Calculated properties

According to DFT (r2SCAN), monoclinic ZrHfSe4 [#11] has a volume of 23.4 Å³ per atom.